Computed values

RPBE at r2SCAN's lattice predicts that the point defect S_{Si} in zincblende SiGe (an ordered alloy, charge 0, Td symmetry, atom: the defect's S, with 4 Ge as neighbours) (remark: the cell may be too small; may depend on the cell's size and k-points) has a single-atom (Einstein) wavenumber (stiffest axis, with all other atoms held) of 190 cm-1.
r2SCAN gives Si on In's site next to interstitial H in zinc-blende InP (F-43m) (charge 0, C3v symmetry, atom: the defect's Si, with 1 H and 3 P as neighbours) a single-atom (Einstein) wavenumber (stiffest axis, with all other atoms held) of 365 cm-1, a single-atom (Einstein) wavenumber (middle axis, with all other atoms held) of 364 cm-1 and a single-atom (Einstein) wavenumber (softest axis, with all other atoms held) of 364 cm-1.
r2SCAN predicts that the N_{O}–N_{O} pair in tetragonal rutile SnO2 (charge -1, Cs but nearly C2h symmetry, atom: the defect's N with the longer distance to its nearest Sn, with 3 Sn as neighbours) has a single-atom (Einstein) wavenumber (stiffest axis, with all other atoms held) of 744 cm-1, a single-atom (Einstein) wavenumber (middle axis, with all other atoms held) of 588 cm-1 and a single-atom (Einstein) wavenumber (softest axis, with all other atoms held) of 296 cm-1.
r2SCAN predicts that the Si_{Al}–N_{i} pair in 2H-AlN (charge +1, Cs symmetry, atom: the defect's Si, with 4 N as neighbours) has a single-atom (Einstein) wavenumber (stiffest axis, with all other atoms held) of 641 cm-1, a single-atom (Einstein) wavenumber (middle axis, with all other atoms held) of 576 cm-1 and a single-atom (Einstein) wavenumber (softest axis, with all other atoms held) of 546 cm-1.
r2SCAN predicts that the C_{O}–N_{O} pair in HfZrO4 (Pc, no. 7) (polar orthorhombic phase, Hf and Zr in alternate (001) planes, charge +3, at a 4-fold site of O and a 3-fold site of O, C1 symmetry, atom: the defect's C, with 1 N, 1 O, 2 Hf and 1 Zr as neighbours) (remark: the structure may be metastable in r2SCAN) has a single-atom (Einstein) wavenumber (stiffest axis, with all other atoms held) of 1092 cm-1, a single-atom (Einstein) wavenumber (middle axis, with all other atoms held) of 896 cm-1 and a single-atom (Einstein) wavenumber (softest axis, with all other atoms held) of 444 cm-1.
PBEsol at r2SCAN's lattice gives the Zn_{Si}–Li_{i} pair in Si-I (charge 0, nearly C3v symmetry, atom: the defect's Li, with 1 Zn and 9 Si as neighbours) a single-atom (Einstein) wavenumber (stiffest axis, with all other atoms held, 64-site cell, one k-point) of 418 cm-1.
PBEsol at r2SCAN's lattice predicts that S on O's site in beta-Ga2O3 (C2/m) (charge +2, at a 3-fold site of O, C1 symmetry, atom: the defect's S, with 1 O and 3 Ga as neighbours) has a single-atom (Einstein) wavenumber (stiffest axis, with all other atoms held) of 444 cm-1.
HSE06 predicts that the C_{N}–Mg_{B} pair in hexagonal BN (at the measured lattice, charge 0, C1 symmetry, atom: the defect's C, with 2 B and 1 Mg as neighbours) has a single-atom (Einstein) wavenumber (stiffest axis, with all other atoms held) of 1117 cm-1.
r2SCAN predicts that B on Si's site next to interstitial H in 3C-SiC (F-43m) (3C polytype, charge 0, C3v symmetry, atom: the defect's B, with 1 H and 3 C as neighbours) has a single-atom (Einstein) wavenumber (stiffest axis, with all other atoms held) of 719 cm-1, a single-atom (Einstein) wavenumber (middle axis, with all other atoms held) of 717 cm-1 and a single-atom (Einstein) wavenumber (softest axis, with all other atoms held) of 616 cm-1.
r2SCAN gives the Al_{C}–C_{i} pair in cubic diamond (C) (charge -2, Cs symmetry, atom: the defect's C, with 3 C as neighbours) (remark: the defect has a further local mode, which wasn't calculated) a single-atom (Einstein) wavenumber (stiffest axis, with all other atoms held) of 1461 cm-1, a single-atom (Einstein) wavenumber (middle axis, with all other atoms held) of 1286 cm-1 and a single-atom (Einstein) wavenumber (softest axis, with all other atoms held) of 579 cm-1.
r2SCAN predicts that the N_{As}–V_{Ga} pair in ZB GaAs (charge -3, C3v symmetry, atom: the defect's N, with 3 Ga as neighbours) has a single-atom (Einstein) wavenumber (stiffest axis, with all other atoms held) of 596 cm-1, a single-atom (Einstein) wavenumber (middle axis, with all other atoms held) of 595 cm-1 and a single-atom (Einstein) wavenumber (softest axis, with all other atoms held) of 253 cm-1.
r2SCAN gives the Si_{In}–V_{In} pair in bixbyite In2O3 (charge -2, C1 symmetry, atom: the defect's Si, with 4 O as neighbours) a single-atom (Einstein) wavenumber (stiffest axis, with all other atoms held) of 646 cm-1, a single-atom (Einstein) wavenumber (middle axis, with all other atoms held) of 614 cm-1 and a single-atom (Einstein) wavenumber (softest axis, with all other atoms held) of 508 cm-1.
PBEsol at r2SCAN's lattice predicts that the Al_{Si}–P_{Si} pair in sinoite (Si2N2O) (charge 0, C1 symmetry, atom: the defect's P, with 1 O and 3 N as neighbours) has a single-atom (Einstein) wavenumber (stiffest axis, with all other atoms held) of 734 cm-1.
r2SCAN predicts that Ge on Ga's site next to interstitial F in wurtzite GaN (P63mc) (charge 0, Cs symmetry, atom: the defect's F, with 1 Ge, 2 Ga and 6 N as neighbours) (remark: further local modes may be missing) has a single-atom (Einstein) wavenumber (stiffest axis, with all other atoms held) of 496 cm-1, a single-atom (Einstein) wavenumber (middle axis, with all other atoms held) of 480 cm-1 and a single-atom (Einstein) wavenumber (softest axis, with all other atoms held) of 422 cm-1.
r2SCAN gives the Al_{Si}–S_{O} pair in quartz (SiO2) (P3221, no. 154) (charge +2, C1 symmetry, atom: the defect's Al, with 4 O and 1 Si as neighbours) a single-atom (Einstein) wavenumber (stiffest axis, with all other atoms held) of 657 cm-1, a single-atom (Einstein) wavenumber (middle axis, with all other atoms held) of 530 cm-1 and a single-atom (Einstein) wavenumber (softest axis, with all other atoms held) of 288 cm-1.
r2SCAN gives the C_{O}–Mg_{Hf} pair in ferroelectric orthorhombic HfO2 (charge -1, at a 3-fold site of O, C1 symmetry, atom: the defect's C, with 1 O, 3 Hf and 1 Mg as neighbours) a single-atom (Einstein) wavenumber (stiffest axis, with all other atoms held) of 800 cm-1, a single-atom (Einstein) wavenumber (middle axis, with all other atoms held) of 553 cm-1 and a single-atom (Einstein) wavenumber (softest axis, with all other atoms held) of 451 cm-1.